Calculated properties

Pt₅AlSn in P4/mmm, neutral missing Al atom, supercell size: 28 atoms by TM → density of states within about 0.4 eV of the Fermi level 0.683 states/eV per atom
TaMoS₃Te in P2/m by rMS-RPBEl → density of states within about 0.4 eV of the Fermi level 0.455 states/eV per atom
ordered PtI₁.₅BrCl₀.₅ in P1 by r2SCAN → density 6.312 g/cm³, mean distance to the nearest neighbour 2.504 Å, lattice constant a 6.715 Å, lattice constant b 6.795 Å, lattice constant c 12.96 Å, mean distance from I to its 2 nearest neighbours 2.772 Å
Ag₁₂SnSb₃ in Fmm2 by PET-OMat-S (machine-learned potential) → transverse speed of sound in a polycrystal 1.287 km/s, elastic Debye temperature 160.7 K
YHfGe in P4/nmm by AM05 → density of states within about 0.4 eV of the Fermi level 0.806 states/eV per atom
SrTa₂O₆ in Pnma, As dopant on an O site (site 2 of 4), substituted fraction x = 1/24 by GW (G₀W₀@HSE06) → computed gap between filled and empty levels 2.223 eV
ordered InAs₀.₂₅Sb₀.₇₅ in C2/m by BEEF-vdW (remark: doubtful: it includes the strain energy of another functional's geometry) → energy of formation 0.05 eV/atom
BeCdSe₂ in Pna2₁, (100) facet, 16.8 Å thick by LDA (remark: doubtful: it includes the strain energy of another functional's geometry) → surface energy 0.47 J/m2
FrCuO₂ in Cmcm, (100) facet, 8.2 Å thick by r2SCAN → surface energy 0.23 J/m2
Pt₂Al in Pnma, Sn dopant on a Pt site (site 1 of 2), substituted fraction x = 1/16 by r2SCAN → substitution energy 1.31 eV
Ta3MoGa2C2 in P3m1 by HSE06 → computed band gap 0.00 eV
Sc6PdSi2 in P31m, neutral Sc vacancy (11-fold site), 27-atom cell by N12 → density of states within about 0.4 eV of the Fermi level 1.213 states/eV per atom
Y₂IrNi in Fm3̄m by WC → density of states within about 0.2 eV of the Fermi level 0.566 states/eV per atom, mean Fermi velocity 5.844 10⁵ m/s
SrPtSbAs in Amm2 by r2SCAN (remark: doubtful: the cell and its end members may not have kept one structure) → energy of mixing from SrPtAs2 and SrPtSb2 in the Cmcm structure 22.87 meV/atom
Pd₁₂InSb₃ in P4/mmm, Cd dopant on a Sb site (site 1 of 2), substituted fraction x = 1/6 by r2SCAN → density of states within about 0.4 eV of the Fermi level 0.317 states/eV per atom
keatite (SiO₂) by r²SCAN0 → computed widest gap near the Fermi level 8.648 eV, computed gap between filled and empty levels 8.648 eV; vs measured: SiO2 (hexagonal, P3121): band gap 8.9 eV (direct)